ZrVGe (I4/mmm) by HSE06 → cell volume per atom 16.7 A^3/atom